First-principles data

TaAgRb$_2$S$_4$ [Fddd, No. 70], on the lattice of Cs2AgTaS4 by DFT-PBE (remark: doubtful) -> electron effective mass m* 0.94 m_0
Sn$_5$Cu$_2$Ag$_5$ [P3m1, No. 156] by DFT (LDA) -> density of states within about 0.4 eV of the Fermi energy 0.402 states/eV per atom
GeSSe, ultrathin sheet, +1.2% uniaxial strain in its plane, at right angles to a shortest lattice vector by DFT-PBE -> frequency of the lowest Γ-point optical mode (negative values denote imaginary frequencies) 125.6 cm-1
RuHfSr$_2$O$_6$ [C2/m, No. 12] by DFT (LDA) (remark: doubtful: it includes the strain energy of another functional's geometry) -> ΔE$_f$ -2.92 eV atom⁻¹
Pb$_4$Hg$_3$InNa$_8$ [P$\bar{6}$m2, No. 187], -1.5% biaxial strain in the (0001) plane by DFT-PBE -> perpendicular strain ε$_⊥$ along the (0001) normal 0.547 %
As2SbTe2S [P-3m1] by DFT-PBE -> V/N 25.3 Å³/atom
In2SeS [R3m], +1.5% uniaxial strain along [0001], other dimensions held by PBE+D3(BJ) (remark: without LO-TO splitting) -> ω$_{max}$(Γ) 261 cm-1
LaLuAl2O6 [R32], +1.2% biaxial strain in the (0001) plane by DFT-PBEsol -> avg. in-plane stress (+ = tension) 5.551 GPa